SrMnPu2N4 (Cmcm)
functional: HSE06 hybrid DFT
calculated E_g: 1.3 eV